HSE06 hybrid DFT gives Co_C in diamond (C) (charge state -2, 3 unpaired electrons) (remark: its small supercell probably lowers the symmetry; from a small supercell, whose images affect the defect strongly) a minimum principal value of the onsite force-constant tensor Φ_ii of the cobalt atom of 40.1 eV/Å², an intermediate principal on-site spring constant k_mid of cobalt of 40.6 eV/Å² and an on-site force constant of Co along the stiffest direction of 40.6 eV/Å².
DFT (PBEsol) gives Co_B in c-BN (charge state 0, 2 unpaired spins) (remark: rough, as its electronic state depends on the k-points; the force constants are rough; sensitive to a small gap between the defect's levels) a minimum principal value of the onsite force-constant tensor Φ_ii of the cobalt atom of 23.3 eV/Å², an intermediate principal on-site spring constant k_mid of cobalt of 36.5 eV/Å² and an on-site force constant of Co along the stiffest direction of 37.3 eV/Å².